Simulation summary

With LAK on r2SCAN geometries, we obtain for a Ga atom (bonded to 5 O; 2.66 Å from the defect) at interstitial H (charge +1; as a hydroxyl; nearest metals Ga at 2.4 Å, Ga at 2.7 Å, In at 2.7 Å, Zn at 2.8 Å and Ga at 2.9 Å) in amorphous phase of In-Ga-Zn-O with 2:3:1 cation stoichiometry (remark: such values missed their lab check; a learned potential made the glass) a ⁷¹Ga QCC (C_Q) of -22.8 MHz.

With LAK on r2SCAN geometries, we obtain for a Ga atom (neighbours O at 1.82, 1.86 and 1.87 Å; H at 1.60 Å; nearest metal Ga at 3.14 Å; 1.6 Å from the defect) at an O vacancy holding two H (charge 0; as two H on metals; the missing O was bonded to 1 In, 1 Ga and 1 Zn; nearest metals Ga at 1.8 Å, Zn at 2.2 Å, In at 2.3 Å, Zn at 2.8 Å and Ga at 3.6 Å) in InGaZnO4 (amorphous) (remark: such values missed their lab check; a learned potential made the glass; includes a lasting rearrangement of the glass) a ⁷¹Ga QCC (C_Q) of -7.7 MHz and an EFG asymmetry parameter η of 0.62.

Calculations on a Ga atom (bonded to 4 O; 3.76 Å from the defect) at interstitial H (charge -1; as a hydroxyl; nearest metals Ga at 2.4 Å, Ga at 2.7 Å, Ga at 2.8 Å, Ga at 2.9 Å and Ga at 3.1 Å) in Ga2O3 (amorphous) with HSE06 on r2SCAN geometries (remark: such values missed their lab check; a learned potential made the glass; metals trap two of the electrons, and in HSE06 such forms are almost never as stable as charge +1) yield a ⁷¹Ga QCC (C_Q) of -15.2 MHz.

Calculations on a Ga atom (bonded to 4 O and 1 H; to 4 O without the defect; 2.04 Å from the defect) at interstitial H (charge -1; as H on metal; nearest metals Ga at 1.5 Å, Ga at 2.0 Å, Ga at 3.2 Å, Zn at 3.3 Å and Ga at 3.6 Å) in amorphous gallium zinc oxide with an atomic Ga:Zn ratio of 5:1 with r2SCAN meta-GGA (remark: such values missed their lab check; a learned potential made the glass; usually not the lowest form at this charge; includes a lasting rearrangement of the glass) yield a ⁷¹Ga QCC (C_Q) of -19.5 MHz and an EFG asymmetry parameter η of 0.68.

Calculations on a Ga atom (bonded to 5 O; 3.53 Å from the defect) at interstitial H (charge -1; as H on metal; nearest metals In at 1.9 Å, In at 2.0 Å, Ga at 2.6 Å, In at 2.9 Å and Ga at 3.4 Å) in amorphous indium gallium oxide with an atomic In:Ga ratio of 1:1 with LAK on r2SCAN geometries (remark: such values missed their lab check; a learned potential made the glass; usually not the lowest form at this charge; includes a lasting rearrangement of the glass) yield a ⁷¹Ga QCC (C_Q) of -19.2 MHz.

Calculations on a Ga atom (neighbours O at 1.84, 1.87 and 1.91 Å; H at 1.57 Å; nearest metal Ga at 2.98 Å; 1.57 Å from the defect) at interstitial H (charge -1; as H on metal; nearest metals Ga at 1.6 Å, In at 2.4 Å, Zn at 2.9 Å, Ga at 2.9 Å and Ga at 3.0 Å) in amorphous phase of In-Ga-Zn-O with 1:3:6 cation stoichiometry with r2SCAN meta-GGA (remark: such values missed their lab check; a learned potential made the glass; usually not the lowest form at this charge) yield a ⁷¹Ga QCC (C_Q) of 19.4 MHz and an EFG asymmetry parameter η of 0.72.

Calculations on a Ga atom (bonded to 5 O; 3.01 Å from the defect) at interstitial H (charge -1; as H on metal; nearest metals Ga at 1.8 Å, In at 2.1 Å, Zn at 2.6 Å, Zn at 2.7 Å and In at 3.0 Å) in amorphous phase of In-Ga-Zn-O with 2:1:1 cation stoichiometry with r2SCAN meta-GGA (remark: such values missed their lab check; a learned potential made the glass; usually not the lowest form at this charge) yield a ⁷¹Ga QCC (C_Q) of 15.1 MHz and an EFG asymmetry parameter η of 0.39.

With r2SCAN meta-GGA, we obtain for a Ga atom (bonded to 4 O; 3.40 Å from the defect) at interstitial H (charge +1; as a hydroxyl; nearest metals Ga at 2.4 Å, Zn at 2.5 Å, Zn at 2.5 Å, Ga at 2.7 Å and Ga at 2.8 Å) in amorphous gallium zinc oxide with an atomic Ga:Zn ratio of 2:1 (remark: such values missed their lab check; a learned potential made the glass) a ⁷¹Ga QCC (C_Q) of 11.7 MHz and an EFG asymmetry parameter η of 0.56.